orthorhombic SnAu14Sb in Amm2, #38, 119Sn Mössbauer spectrum by r2SCAN meta-GGA -> isomer shift against CaSnO3 or SnO2 (Sn) 2.30 mm/s, quadrupole splitting (Sn) -0.60 mm/s, field gradient Vzz (Sn) 7.10 ×10²¹ V/m², field gradient's asymmetry (Sn) 0.33
BiNiCrO5 in P-1 by r2SCAN+U -> electron density of states mass 3.2 m_e, effective density of conduction states at 300 K 1.4e+20 per cm³, distance to the next conduction band of its spin 0.27 eV, distance to the conduction bottom of the other spin 0.94 eV, hole mass 3.7 m_e, hole density of states mass 3.6 m_e
orthorhombic MoYO3 in Pnma, #62 by r2SCAN+U -> net magnetic moment 0.00 μB/atom
tetragonal Sn3Ge in P-4m2, #115 by r2SCAN meta-GGA -> plasma frequency 0.86 eV, rms Fermi velocity 4.47 ×10⁵ m/s, resistivity times mean free path 331 ×10⁻¹⁶ Ω m², lowest plasma frequency 0.83 eV, highest plasma frequency 0.88 eV, resistivity times mean free path along best axis 326 ×10⁻¹⁶ Ω m²
rhombohedral BeRb4Sb2 in R-3m, #166 by r2SCAN+rVV10 shifted to the HSE06 gap -> computed onset above band gap 0.69 eV, onset of direct absorption at 10 per μm 2.54 eV, direct absorption at 589 nm 0.36 per μm, efficiency of an ideal solar cell 0.5 μm thick by direct absorption 13.4 %
orthorhombic Mn4NbTi3 in Pmmm, #47 by r2SCAN meta-GGA -> elastic constant (C11) 256 GPa, elastic constant (C12) 53.3 GPa, elastic constant (C13) 58.1 GPa, elastic constant (C22) 216 GPa, elastic constant (C23) 112 GPa, elastic constant (C33) 207 GPa
Y8InSn5 in I-4 by r2SCAN meta-GGA -> electrons per atom (filled shells, Y 4d) 1.9, band centre from the Fermi level (filled shells, Y 4d) -1.61 eV, electrons per atom (filled shells, In 5s) 1.2, band centre from the Fermi level (filled shells, In 5s) -5.32 eV, electrons per atom (filled shells, In 5p) 2.6, band centre from the Fermi level (filled shells, In 5p) -1.11 eV
orthorhombic ZnCeKSe3 in Cmcm, #63 by r2SCAN+rVV10 -> mean Bader charge (K) 0.83 e, mean Bader charge (Ce) 1.80 e, mean Bader charge (Zn) 0.70 e, mean Bader charge (Se) -1.11 e